DFT results

Tl3BaMn2F9 (P-3m1)
functional: r2SCAN+U
m_e*: 0.57 m0

C18H14Cl2N2Zn (P-1)
functional: r2SCAN+rVV10
m_e*: 11.00 m0

rhombohedral BiRbTe₂ (R3̄m, rhombohedral)
functional: r2SCAN+rVV10
m_e*: 0.19 m0

orthorhombic MgGdRbSe₃ (Cmcm, orthorhombic)
functional: r2SCAN+rVV10
m_e*: 17.00 m0